r2SCAN run on Cu12Ga3Si (P4/mmm, tetragonal) finished: calculated band gap = 0.00 eV
r2SCAN run on CoSi (cobalt monosilicide) (P21/c, monoclinic) finished: calculated band gap = 0.00 eV
r2SCAN+rVV10 run on Tl4LaY3Te8 (R-3m) finished: calculated band gap = 0.84 eV
r2SCAN run on YSc2MgO (P4/mmm, tetragonal) finished: calculated band gap = 0.00 eV
r2SCAN run on Mn3CoAs4 (P2/m, monoclinic) finished: calculated band gap = 0.00 eV
r2SCAN+rVV10 run on CsK2Ca2Cl7 (I4/mmm, tetragonal) finished: calculated band gap = 5.65 eV
HSE06 run on Y2CdF8 (C2/m) finished: calculated band gap = 7.48 eV
HSE06 run on KCaIrH6 (F-43m, cubic) finished: calculated band gap = 4.59 eV
HSE06 run on RbK4CuAs2 (P63/mmc, hexagonal) finished: calculated band gap = 1.01 eV
HSE06 run on LiNbBr6 (R-3) finished: calculated band gap = 2.07 eV
HSE06 run on BaBiAlS4 (P21/m) finished: calculated band gap = 2.79 eV
HSE06 run on Tl6O2Se (P31m, trigonal) finished: calculated band gap = 0.90 eV
HSE06 run on LiSH (lithium bisulfide) (Ama2, orthorhombic) finished: calculated band gap = 4.66 eV
HSE06 run on Cu6TeSe2 (C2/c, monoclinic) finished: calculated band gap = 0.56 eV
r2SCAN run on Nb2Fe (I4/mcm, tetragonal) finished: calculated band gap = 0.00 eV
HSE06 run on NiZrSe2 (P2/m, monoclinic) finished: calculated band gap = 0.00 eV
HSE06 run on PbLuF5 (C2/c, monoclinic) finished: calculated band gap = 6.52 eV
r2SCAN run on CrCoP2 (Pmn21) finished: calculated band gap = 0.00 eV
HSE06 run on YCrF6 (C2/m, monoclinic) finished: calculated band gap = 5.79 eV
r2SCAN run on Gd3Mg2Au3In (Amm2) finished: calculated band gap = 0.00 eV
HSE06 run on La3SnO3 (C2/m) finished: calculated band gap = 0.00 eV
r2SCAN run on BaPtO2 (Cmcm, orthorhombic) finished: calculated band gap = 1.09 eV
HSE06 run on KMoCl6 (Cm, monoclinic) finished: calculated band gap = 1.41 eV
HSE06 run on double perovskite Cs2NaInF6 finished: calculated band gap = 7.82 eV